[HSE06 hybrid DFT] CuGe2P3 [Cc]: computed lowest direct bandgap = 1.09 eV, computed SOC-corrected band gap = 0.64 eV; vs experimental value: CuGe2P3 (E1, F-43m): optical gap = 0.9 eV (powder, 300 K, diffuse reflection); CuGe2P3 (phase not stated): band gap = 0.9 eV (298 K)
[r2SCAN+rVV10] C21H15FO [C2]: computed lowest direct bandgap = 2.50 eV
[HSE06 hybrid DFT] C12H22Br2MgN10O6 [P-1]: computed lowest direct bandgap = 3.88 eV, computed SOC-corrected band gap = 3.82 eV
[HSE06 hybrid DFT] Na3Mn2SbS6 [C2/m]: computed lowest direct bandgap = 1.28 eV, computed SOC-corrected band gap = 1.19 eV
[HSE06 hybrid DFT] RbNiPaTe3 [P21/m]: computed lowest direct bandgap = 0.88 eV
[HSE06 hybrid DFT] Li2YBiTe4 [P2/m]: computed lowest direct bandgap = 2.05 eV, computed SOC-corrected band gap = 1.23 eV, computed smallest same-k valence-to-conduction gap with SOC = 1.31 eV
[HSE06 hybrid DFT] RbNpO4 [P21/c]: computed lowest direct bandgap = 3.27 eV, computed SOC-corrected band gap = 2.65 eV, computed smallest same-k valence-to-conduction gap with SOC = 2.68 eV
[HSE06 hybrid DFT] Mg2NbMoO6 [R3]: computed lowest direct bandgap = 2.56 eV
[HSE06 hybrid DFT] SrLaVO4 [I4mm]: computed lowest direct bandgap = 1.99 eV
[r2SCAN+U] LiInUCl6 [P-31c]: computed lowest direct bandgap = 1.55 eV, computed SOC-corrected band gap = 1.22 eV
[HSE06 hybrid DFT] C5H8N2O3 [P21]: computed lowest direct bandgap = 6.00 eV, computed SOC-corrected band gap = 6.00 eV
[HSE06 hybrid DFT] Na3AmF8 [I4/mmm]: computed lowest direct bandgap = 2.24 eV
[HSE06 hybrid DFT] C16H8O8Th [C2/c]: computed lowest direct bandgap = 3.87 eV, computed SOC-corrected band gap = 3.87 eV, computed smallest same-k valence-to-conduction gap with SOC = 3.87 eV
[r2SCAN meta-GGA] TlH2F3 [C2/c]: computed lowest direct bandgap = 5.16 eV, computed SOC-corrected band gap = 4.87 eV
[r2SCAN+rVV10] EuZrI6 [C2/c]: computed lowest direct bandgap = 0.32 eV, computed SOC-corrected band gap = 0.14 eV
[HSE06 hybrid DFT] HoMnTeO6 [C2/c] (remark: 4f levels left out): computed lowest direct bandgap = 3.20 eV, computed SOC-corrected band gap = 3.18 eV
[HSE06 hybrid DFT] Tm6ReO12 [R-3] (remark: 4f levels left out): computed lowest direct bandgap = 1.63 eV
[HSE06 hybrid DFT] Tl2CaP2O6 [R-3m]: computed lowest direct bandgap = 5.06 eV, computed SOC-corrected band gap = 4.44 eV, computed smallest same-k valence-to-conduction gap with SOC = 4.68 eV
[HSE06 hybrid DFT] SrMgCu2H6 [C2/c]: computed lowest direct bandgap = 2.36 eV, computed SOC-corrected band gap = 2.36 eV
[HSE06 hybrid DFT] Ba4Ce3O10 [I4/mmm]: computed lowest direct bandgap = 4.42 eV, computed SOC-corrected band gap = 4.04 eV, computed smallest same-k valence-to-conduction gap with SOC = 4.23 eV
[HSE06 hybrid DFT] Tl2Pd2O7 [Fd-3m]: computed lowest direct bandgap = 2.55 eV, computed SOC-corrected band gap = 2.44 eV, computed smallest same-k valence-to-conduction gap with SOC = 2.44 eV
[HSE06 hybrid DFT] C12H11ClN2O8 [C2/c]: computed lowest direct bandgap = 4.74 eV, computed SOC-corrected band gap = 4.73 eV
[HSE06 hybrid DFT] Am(HF)(BF4)2F [P21/m]: computed lowest direct bandgap = 3.50 eV
[HSE06 hybrid DFT] Ba3MgSi2 [Ibam]: computed lowest direct bandgap = 0.45 eV, computed SOC-corrected band gap = 0.46 eV, computed smallest same-k valence-to-conduction gap with SOC = 0.46 eV